Simulation summary

According to DFT-PBEsol, Co incorporated on the Ir sublattice (CoIr) in CrIrGa2 (space group Fm-3m, No. 225) (1 out of 8) has a substitutional energy of 0.6 eV.
According to PET-OMat-S (machine-learned potential), a neutral Ge vacancy (site 1 of 2) in GeSi3 (space group P-4m2) (48-atom cell, Si-rich) (remark: doubtful: a label or description may not fit the structure that was computed) has an energy of formation of 2.8 eV.